Calculated properties

Q: What does B2GP-PLYP-D3(BJ)//ωB97X-D3(BJ) give for the gas-phase dissociation ZrCp(OH)2 → ZrCp(OH) + OH (remark: not checked against measurements)?
A: The dissociation energy at 0 K is 5.48 eV.

Task: estimate the r2SCAN+rVV10 result for the reaction OH* + aniline → NHPh* + H2O on (OH + H)/Si(100)-(2×1) (1 OH and 1 H per dimer, all OH on the same side of the row) (1.18 nm² cell).
Answer: d(Si–N) of the new bond in the product 1.76 Å